compound; symmetry; theory; result
AcSCl; R-3m; r²SCAN+rVV10; formation enthalpy -2.74 eV atom⁻¹
beta-monocalcium silicate; P-1, no. 2; r²SCAN+U ΔSCF, scaled to measurement; estimated E_abs (Ce³⁺, lowest 4f→5d) 3.65 eV